Crystal, Case, Functional, Remark, Result
cubic BN (F-43m) with S on 1.56% of the N sites (1.3×10²¹ cm⁻³), "periodic array of neutral dopants, at the undoped r2SCAN lattice", r2SCAN, the same calculation in HSE06 missed its lab check, "SOC-induced change in the optical effective mass (undoped host, rigid-band approximation, same electron concentration) 0.0 %"
O loss from CH3C(O)2CHC(CH3)O* to give acac* + O* on Rh(100), acac: acetylacetonate, harmonic transition-state theory on RPBE//rev-vdW-DF2, -, "lg(k_fwd/s⁻¹) at 200 °C 10.3; lg(k_fwd/s⁻¹) at 300 °C 10.7; lg(k_fwd/s⁻¹) at 400 °C 11.1; 300 °C reverse rate constant per site at unit coverages, log10(k/s⁻¹) 3.9"